Zr2CS MAX phase [P63/mmc], Cl substituting for S, 1 in 8 | r2SCAN meta-GGA | electronic DOS in a window of about ±0.4 eV centered on the Fermi energy 0.263 states/eV per atom
Ca2Au2Pb [P4/mbm, #127], Cd substitutional on Pb (Cd_{Pb}), 1 out of 6 | DFT (PBE) | electronic DOS in a window of about ±0.4 eV centered on the Fermi energy 0.414 states/eV per atom
B9GeAl2Sb12 [Cm, #8], distant pair | DFT (PBE) | electronic DOS in a window of about ±0.4 eV centered on the Fermi energy 0.169 states/eV per atom
ZrMoN2 [P-6m2, #187], neutral H in an interstitial position (H_{i}), periodic cell with 32 atoms | r2SCAN meta-GGA | electronic DOS in a window of about ±0.4 eV centered on the Fermi energy 0.395 states/eV per atom
AgPdAl2 [Fm-3m, #225], Si substitutional on Al (Si_{Al}), dopant: Si, 25% | revPBE | electronic DOS in a window of about ±0.4 eV centered on the Fermi energy 0.277 states/eV per atom
Mn3SeTe2 [P-3m1, #164], neutral Mn-site vacancy (V_{Mn}) (next to 3 Se and 3 Te), periodic cell with 24 atoms | DFT-LDA | electronic DOS in a window of about ±0.4 eV centered on the Fermi energy 0.825 states/eV per atom | spin polarization around the Fermi energy -37.77 % | net μ_spin per cell 44.37 μ_B | maximum local spin moment 3.812 μ_B
GeSi3C3Sn [R3m, #160] | r2SCAN meta-GGA | electronic DOS in a window of about ±0.4 eV centered on the Fermi energy 0.091 states/eV per atom
Pt, neutral O in an interstitial position (O_{i}), periodic cell with 27 atoms | r2SCAN meta-GGA | electronic DOS in a window of about ±0.4 eV centered on the Fermi energy 1.315 states/eV per atom